Computed values

According to HSE06-D3(BJ)//r²SCAN+rVV10, the reaction O-Ni(C5H5)* + NH3 → O-Ni(NH2)* + CpH (co-reactant's ligand exchange; following O-H* + NiCp2 → O-Ni(C5H5)* + CpH; the grafted Ni is bonded to one O of the surface) on α-cristobalite SiO2(101) terminated by 4.9 non-geminal single silanol groups per nm² (slab model with a 1.63 nm² lateral cell) (remark: not checked against measurements) has an adsorption energy prior to reaction, negative for binding of -1.02 eV, a reaction energy from separated reactants to separated products of 1.29 eV, an E(separated products, best site found) − E(separated reactants) of 1.10 eV, a reaction energy excluding product desorption (separated reactants to adsorbed products) of 0.66 eV and a desorption energy of the gaseous product of 0.63 eV.